Calculated properties

Hf2CuGa in Amm2 by HSE06 hybrid DFT (remark: doubtful: it includes the strain energy of another functional's geometry) => E_form -0.32 eV/atom
triclinic ordered Ta0.5Nb0.5Mo4 in P-1 by PET-MAD-S 1.6 (machine-learned potential) => E_form -0.07 eV/atom
trigonal Pt3MoSe2Te6 in P3m1 by SevenNet-0 (machine-learned potential) (remark: doubtful: it includes the strain energy of another functional's geometry) => E_form -0.31 eV/atom
NaCu2AsTe4 in I-42m by MS-B86bl (remark: doubtful: it includes the strain energy of another functional's geometry) => E_form -0.16 eV/atom
orthorhombic NbW2CN2 in Amm2 by rMS-RPBEl (remark: doubtful: it includes the strain energy of another functional's geometry) => E_form -0.25 eV/atom
rhombohedral RbIBr2 in R-3m by PBEsol+D4 => E_form -1.22 eV/atom
orthorhombic ordered ZrBr2.5Cl0.5 in Amm2 by MS1 (remark: doubtful: it includes the strain energy of another functional's geometry) => E_form -1.59 eV/atom
orthorhombic ordered Al0.5In0.25Ga0.25P0.25Sb0.75 in Amm2 by rev-vdW-DF2 (remark: doubtful: it includes the strain energy of another functional's geometry) => E_form -0.12 eV/atom
tetragonal AgGaSiSe4 in I-4 by PET-OMat-S (machine-learned potential) => E_form -0.44 eV/atom
Mo5Pt3 in Cmmm by HSE06 hybrid DFT => E_form -0.19 eV/atom
tetragonal ordered Ta0.5Nb0.5Ru2Ni in I4/mmm by r2SCAN meta-GGA => E_form -0.26 eV/atom
tetragonal hafnium niobium vanadium carbide HfNb2VC4 in I4/mmm by DFT (PBEsol) => E_form -0.64 eV/atom
rhombohedral ordered ZnS0.25Se0.25Te0.5 in R3m by optB88-vdW (remark: doubtful: it includes the strain energy of another functional's geometry) => E_form -0.59 eV/atom
tetragonal ordered Sn0.5Ge0.5O2 in I4_1md by r2SCAN+rVV10 => E_form -1.88 eV/atom
HfTi2Sn in Pmmm by HSE06 hybrid DFT => E_form -0.22 eV/atom
SrLa2SnO6 in R-3 by DFT (PBEsol) => E_form -2.83 eV/atom
TaMoPt6 in P-6m2 by HSE06 hybrid DFT (remark: doubtful: it includes the strain energy of another functional's geometry) => E_form -0.57 eV/atom
cubic Mg-Sc-Cu compound Mg2ScCu in F-43m by HSE06 hybrid DFT => E_form -0.06 eV/atom
CaNiSe2 in Cmcm by DFT (PBEsol) => E_form -0.97 eV/atom
orthorhombic hafnium tungsten nitride Hf2WN3 in Immm by HSE06 hybrid DFT => E_form -1.12 eV/atom
BaMgPd2 in R-3m by r2SCAN+rVV10+SOC => E_form -0.55 eV/atom
hexagonal Zr-Nb-Al compound ZrNbAl4 in P6/mmm by mBEEF => E_form -0.34 eV/atom
Cd7S4TeSe2 in Cm by SOGGA => E_form -0.51 eV/atom
rhombohedral thallium scandium fluoride TlScF6 in R-3 by r2SCAN meta-GGA => E_form -3.11 eV/atom